Simulation summary

* AlEt3 adsorbed on bare amorphous InGaZnO4, coverage 0.86 per nm², intact: ωB97M-V//r²SCAN+rVV10 (remark: not checked against measurements; one small patch, and a learned potential made the glass; counts from the monomer, though the vapour can be largely dimers; at best metastable, as a reacted form is lower in r2SCAN+rVV10) adsorption energy, negative when adsorption is favourable -2.77 eV
* cyclo[CH2CH2CH2CH2CH2CH2CHCH] on the Si termination of IrSi(011) (axis setting b < a < c): rev-vdW-DF2 (remark: this method missed its lab check) surface binding energy of the adsorbate, Eb (negative if bound) -1.42 eV, E_form using CH4 gas and H2 gas as references 5.44 eV
* OH-terminated amorphous Ta2O5 (4.7 OH nm⁻²), reaction O-H* + Ru(EtCp)2 → O-Ru(EtCp)* + EtCpH (Ru(EtCp)2 = bis(ethylcyclopentadienyl)ruthenium) at a full inhibitor layer of trimethoxy(propyl)silane (bound by Si(nPr)(OMe)3 + H* → SiC5H13O2* + CH4O; 1.6 per nm²), 1.27 nm² cell, gas at 10 Pa: transition-state theory on optB88-vdW//r²SCAN+rVV10 (remark: not checked against measurements; an unconfirmed saddle; one patch of a glass that a learned potential made; the separated products may be too high; the slab has a lower form; with estimated vibrations) lg(r_net / s⁻¹) per site, competing pathways excluded, T = 150 °C -11.1, lg(r_net / s⁻¹) per site, competing pathways excluded, T = 250 °C -8.2, lg(r_net / s⁻¹) per site, competing pathways excluded, T = 350 °C -6.7
* B4 zinc oxide, Sb(Zn), charge +1, no free-carrier scattering, 1e20 defects/cm³, 300 K, relaxation-time approximation: r²SCAN + T-matrix and Boltzmann transport (remark: this method missed its lab check on dopants that give free carriers; the defect's scattering is probably a little low) phonon frequency f_50 at 50% of the accumulated κph 2.9 THz, MFP below which phonons contribute 50% of the lattice thermal conductivity 25 nm
* Mo(C6H6)2 adsorbed on Si-terminated tetragonal MoSi2(112): RPBE//rev-vdW-DF2 (remark: the same calculation in rev-vdW-DF2 missed its lab check) surface binding energy of the adsorbate, Eb (negative if bound) 0.15 eV, formation energy referenced to solid Mo and gas-phase CH4 and H2 16.00 eV
* the bcc W(110) / D023 Al3Zr(114) junction, listed from the bottom up, matched at 16:2 surface cells, strained by up to 1.6%, each crystal's close-packed rows turned from the last one's by 15°: PBEsol + Landauer transport (remark: the same calculation in r2SCAN missed its lab check on sharp joins of pure metals; an idealized interface) RA 2.44 fΩ m², ⟨R⟩ for electrons impinging from the bottom W lead 73.8 %, mean electron reflection probability for incidence from the upper Al3Zr 39.8 %, Landauer conductance per unit area 0.2324 ×10¹⁵ S/m²
* OH-terminated amorphous SiO2 (4.1 OH nm⁻²), reaction [C2F3O2]* + Mo(CO)6 → [C2F3O2]Mo(CO)5* + CO at a full inhibitor layer of CF3COOH (bound by CF3COOH + OH* → C2O2F3* + H2O; 3.4 per nm²), less one molecule per cell,, 1.45 nm² cell, gas at 10 Pa: transition-state theory on ωB97M-V//r²SCAN+rVV10 (remark: not checked against measurements; an unconfirmed saddle; one patch of a glass that a learned potential made; the slab has a lower form; with estimated vibrations) decadic logarithm of the rate coefficient in s⁻¹ for reaction out of the adsorbed state at 250 °C -1.1
* Ti2P [P-62m]: r²SCAN+rVV10//rev-vdW-DF2 (remark: not checked against measurements) free energy of formation from the elements (solid Ti + black phosphorus) at 200 °C, harmonic approximation -1.165 eV per atom, free energy of formation from the elements (solid Ti + black phosphorus) at 300 °C, harmonic approximation -1.160 eV per atom, free energy of formation from the elements (solid Ti + black phosphorus) at 400 °C, harmonic approximation -1.155 eV per atom
* antipolar Pbca HfO2 (001) slab in vacuum (6 cation layers), indexed on a 10.0 × 5.2 × 5.0 Å cell, with 2 HF taken up on each face per 52 Å² cell: one-shot HSE06 on r²SCAN+rVV10 orbitals and geometries (remark: not checked against measurements; sensitive to the arrangement of H; the k-mesh can miss a band edge) IP (average of both sides) 8.75 eV, EA (average of both surfaces) 2.91 eV, theoretical bandgap (counting any surface states) 5.84 eV
* c-silicon, Al(Si)-C(i) complex, charge 0, C2v symmetry, local vibrational mode: the 3rd highest of 3: PBEsol at r²SCAN's lattice harmonic vibrational frequency (64-site supercell, single k-point) 517 cm-1
* gas-phase dissociation AlH2(NHtBu)⁻ → AlH(NHtBu) + H⁻: ωB97M-V//ωB97X-D3(BJ) (remark: not checked against measurements; the ion is at best metastable) energy of dissociation at 0 K 2.75 eV
* clean C54-TiSi2(001) surface, reaction HfCp2Me2 → Hf(C5H5)2Me* + Me* (with further changes of bonds; HfCp2Me2 = bis(cyclopentadienyl)dimethylhafnium), 1.57 nm² cell: optB88-vdW//r²SCAN+rVV10 (remark: r2SCAN+rVV10 missed its lab check on barriers; a lower path may exist; the slab has a lower form) ETS relative to the separated reactants -0.76 eV
* CuAl2 [I4/mcm], Ni on Cu's site: PBEsol + defect scattering theory (remark: not checked against measurements) direction-averaged residual resistivity per atomic percent in the dilute limit 0.602 μΩ cm per at.%
* the gas-phase dissociation SiMe(OH)2 → SiMe(OH) + OH: ωB97M-V//ωB97X-D3(BJ) (remark: not checked against measurements) bond strength (BDE, 0 K) 3.77 eV
* wurtzite GaN [P63mc], Ti on Ga's site, charge +1, no free-carrier scattering, 1e20 defects/cm³, averaged over directions: PBEsol (partly with r²SCAN force constants) + T-matrix and Boltzmann transport (remark: the same calculation in r2SCAN missed its lab check on dopants that give free carriers; from a small supercell, whose images affect the defect strongly) κL (300 K, defect mass perturbation only) 192 W m-1 K-1
* gas-phase ion-pair formation e⁻ + Nb(vinyl)Cl4 → Nb(vinyl)Cl3⁺ (rearranged) + Cl⁻ + e⁻: r²SCAN-D4//ωB97X-D3(BJ) (remark: not checked against measurements) thermodynamic threshold energy at 0 K 6.88 eV
* amorphous In-Ga-Zn-O (In:Ga:Zn = 4:1:1), In atom (bonded to 5 O; 2.62 Å from the defect) at interstitial H (charge +1; as a hydroxyl; nearest metals Zn at 2.4 Å, In at 2.5 Å, In at 2.6 Å, In at 2.7 Å and In at 2.7 Å): r2SCAN (remark: such values missed their lab check, which had only other elements; a learned potential made the glass; the sign means little, as η is near 1) ¹¹⁵In NMR quadrupolar coupling parameter C_Q 194 MHz, EFG tensor asymmetry 0.97
* dissociation of adsorbed CHC(CH)O into adsorbed CHC(C)O and H on Ru(10-15): r²SCAN+rVV10//rev-vdW-DF2 (remark: not checked against measurements) reaction energy with each species adsorbed separately -0.38 eV
* wet-etch step in which aqueous HF and H3O⁺ together break the Ge-O bond of the SiGe oxide model GeF3-OSiH3, 3 further explicit waters, etchant at 1 mol/L, its parts already together, associative path: ωB97M-V/SMD//B3LYP-D4 (remark: this method missed its lab check) Gibbs energy change ΔG for forming the prereaction complex from the separated reactants at 25 °C 41.9 kJ mol⁻¹, Gibbs energy change from the separated reactants to the first intermediate (adduct) at 25 °C -5.1 kJ mol⁻¹, Gibbs energy change from the separated reactants to transition state 2 (formation of the Ge–O bond accompanied by hydrogen transfer) at 25 °C 7.1 kJ mol⁻¹, G(INT2, adduct) − G(separated reactants) at 25 °C -18.9 kJ mol⁻¹, Int3 adduct free energy vs. free reactants (25 °C) -26.1 kJ mol⁻¹, ΔG of the product complex vs. separated reactants (25 °C) -18.8 kJ mol⁻¹
* 2H-aluminum nitride, Co(Al), neutral, 4 unpaired electrons, averaged over directions: HSE06 (partly with r²SCAN force constants) + T-matrix and Boltzmann transport (remark: the same calculation in r2SCAN missed its lab check; leaves out scattering by the defect's spin or reorientation) concentration of defects at which the phonon thermal conductivity at room temperature falls by 10% 6e+18 cm⁻³, concentration of defects at which the phonon thermal conductivity at room temperature falls by 50% 1.1e+20 cm⁻³
* Al3Nb (niobium trialuminide) [I4/mmm], stoichiometric crystal, D022 structure: PBEsol + transition-state theory with r²SCAN vibrations (remark: the same calculation in r2SCAN missed its lab check on diffusion in compounds; leaves out a mechanism that could be faster; a lower path may exist) Ea of Al net-transport diffusivity (not tracer) at 300 °C, ∥ c 3.20 eV, log10 D_Al (cm²/s) at 100 °C, ∥ c, net transport, not tracer -43.9, log10 D_Al (cm²/s) at 300 °C, ∥ c, net transport, not tracer -28.9, log10 D_Al (cm²/s) at 400 °C, ∥ c, net transport, not tracer -24.7
* rutile TiO2 with 1 Ti replaced by Sn in a supercell of 8 formula units, (101) film clamped to the lattice of SnO2, space group P1, the ideal rutile cell's axes: PBEsol (remark: not checked against measurements; for one orientation of the dopants; the cell is polar, so this may be a frozen ferroelectric's response; undoped rutile TiO2 comes out much too soft; includes local shifts around the defects) ionic polarization calculated from formal charges 7.4 μC/cm²
* TiN (titanium nitride) [Fm-3m], isolated 0.64 nm thick (100) slab, 3 atomic layers, with 5.6 F atoms/nm² adsorbed in an ordered layer on the top face: RPBE on rescaled r²SCAN geometries (remark: this method missed its lab check on elements' work functions) average work function of the top and bottom surfaces 4.06 eV
* gas-phase reaction Zn(N(CH3)2)(C2H5) → ZnH(C2H5) + CH3NCH2: PBE0-D3(BJ) size of the transition state's single imaginary frequency 647 cm-1, transition-state C–H bond length for the bond being broken 1.614 angstrom, transition-state Zn–N bond length for the bond being broken 2.086 angstrom, Zn···H distance in the TS geometry (bond making) 1.68 angstrom